Q: What does r²SCAN give for the (100) surface of Ru2ZnO6 (space group P42/mnm) (9.1 Å film)?
A: The electron work function is 6.40 eV.

Q: What does mBEEF give for the (110) face of tetragonal TiNb$_2$Mn$_3$ (space group P4/mmm) (t$_{film}$ = 4.2 Å) (remark: doubtful)?
A: The electron work function is 4.27 eV.